crystal & system & functional & Si-Cl distance at the transition state (a bond that the reaction forms) [Å] & O-H distance at the transition state (a bond that the reaction forms) [Å] & Cl-H distance at the transition state (a bond that the reaction breaks) [Å] & Si-O distance at the transition state (a bond that the reaction breaks) [Å] \\
\hline
α-cristobalite SiO2(101) surface with 4.9 single silanols/nm² & etch step (*NH)(*O)2SiF + HCl(g) → (*NH)(*O)SiClF + *OH (HCl breaking the Si-O back bond; NH in place of one of the site's O neighbours), cell area 1.63 nm² & r²SCAN+rVV10 & 2.36 & 0.98 & 2.16 & 1.86 \\